Task: estimate the PBE result for ordered SrHf₀.₅Ti₀.₅O₃ (Fm3̄m).
Answer: shear modulus (Hill average) 98.51 GPa, Young's modulus (Hill average) 246.8 GPa, Poisson's ratio (Hill average) 0.253, longitudinal speed of sound in a polycrystal 6.911 km/s, transverse speed of sound in a polycrystal 3.976 km/s and elastic Debye temperature 555.4 K

Q: What does PET-MAD-S 1.6 (machine-learned potential) give for CrAg₃O₄Br (P4/nmm)?
A: The shear modulus (Hill average) is 9.25 GPa, the Young's modulus (Hill average) is 26.35 GPa, the elastic constant C11 is 80.61 GPa, the elastic constant C12 is 48.99 GPa, the elastic constant C13 is 47.37 GPa and the elastic constant C33 is 77.08 GPa.

Q: What does PET-OMat-S (machine-learned potential) give for Ge2Se3S (C2)?
A: The shear modulus (Hill average) is 10.51 GPa, the Young's modulus (Hill average) is 25.79 GPa, the highest zone-centre vibration of the computed cell is 346.4 cm⁻¹ and the energy of mixing from GeSe2 and GeS2 in the I-42d structure is 2.879 meV/atom.

Q: What does r²SCAN+rVV10 give for ordered WSe₀.₂₅Te₁.₇₅ (Pm)?
A: The shear modulus (Hill average) is 32.64 GPa, the Young's modulus (Hill average) is 77.41 GPa and the Poisson's ratio (Hill average) is 0.186.